DFT results

formula & system & functional & remark & photon energy at which the O K-edge absorption cross section first reaches 0.25 Mb [eV] & absorption-weighted mean photon energy ⟨E⟩ at the O K edge from 528 to 548 eV [eV] & X-ray absorption peak energy E_p (O K edge, 1st of 3 peaks) [eV] & energy position of oxygen K-edge XANES peak 2 of 3 [eV] & O K-edge XANES peak position (peak 3 of 3) [eV] \\
\hline
reduced-density amorphous InGaZnO4 (ρ = 4.75 g cm⁻³) & O atom (neighbours In at 2.08 Å (which has 5 O), In at 2.08 Å (5 O), In at 2.12 Å (5 O)), quenched sample no. 7, free of defects, convolved with a 1 eV broadening function, energies calibrated on the observed peak of ZnO & LAK with a full core hole on r2SCAN geometries & such values missed their lab check; a learned potential made the glass & 531.23 & 538.37 & 533.0 & 539.8 & 544.3 \\